Simulation summary

According to vdW-DF3-opt2, Sn-site Pd in delta-AuSn in P63/mmc (12.5% Pd-doped) has a near-Fermi-level density of states (DOS, window half-width ≈ 0.4 eV) of 0.400 states/eV per atom.
According to EAM (force field), CoNi2CuPt in C2 has a mean atomic volume of 11.5 Å³/atom.
According to vdW-DF-C09, Si-site As (6-fold site) in ScIr6Si4 in P-6m2 (1-in-12 replacement) has a near-Fermi-level density of states (DOS, window half-width ≈ 0.4 eV) of 0.356 states/eV per atom.
According to r2SCAN, Pd-site In (next to 8 Zr) in HfZr3Pd2 in P4mm (1-in-8 replacement) has an a of 3.297 Å, a c-axis lattice parameter of 11.16 Å, an average nearest-neighbor distance at the 8-coordinate dopant site of 3.012 Å and a relative variation of the volume per atom of 2.002 %.
According to r²SCAN+rVV10, Te-site As (site 3 of 5) in Ge7S2Te5 in Cm (1-in-15 replacement) has a calculated largest energy gap near the Fermi level of 0.588 eV and a calculated electronic gap between occupied and empty levels of 0.000 eV.
At the AM05 level, Bi substituting for V in V2AlC MAX phase in P63/mmc (1 in 16) (remark: doubtful: it includes the strain energy of another functional's geometry) shows a ΔE_sub of 6.30 eV.
At the HSE06 level, a neutral vacant Ba site (3-fold site) in Ba3Sc2Bi4 in C2/m (27-atom host supercell, chemical potentials taken from the elemental phases) (remark: doubtful: it includes the strain energy of another functional's geometry) shows an energy of formation of 4.22 eV.
At the r2SCAN level, the (110) face of Y4RuPt3 in P4/mmm (thickness t = 7.3 Å) shows a surface formation energy of 1.35 J m⁻².